Computed values

RbKAlF₅ (space group Pmmm, No. 47)
functional: LDA
remark: doubtful
hole mass (harmonic mean over directions): 3.677 m_e

HfAuGa (space group F-43m)
functional: PBEsol
hole mass (harmonic mean over directions): 0.738 m_e
shear modulus (Hill average): 55.23 GPa
Young's modulus (Hill average): 146.0 GPa
elastic constant C11: 185.2 GPa
elastic constant C12: 112.2 GPa

SrZrSi₂O₇ (space group Cmcm, No. 63)
functional: PBEsol
hole mass (harmonic mean over directions): 3.719 m_e
shear modulus (Hill average): 37.99 GPa
Young's modulus (Hill average): 100.3 GPa
Poisson's ratio (Hill average): 0.320
longitudinal speed of sound in a polycrystal: 5.972 km/s

ZnAlBTe₄ (space group I4̄, No. 82)
functional: LDA+U
remark: doubtful
hole mass (harmonic mean over directions): 0.636 m_e